Crystal  Space group  Method  Remark  Formation energy [eV/atom]
Ca₄CCl₄  I4/mmm, tetragonal  PBE  doubtful: it includes the strain energy of another functional's geometry  -1.5
AlIn₃O₆  R3, rhombohedral  SevenNet-0+D3(BJ) (machine-learned potential)  -  -2.0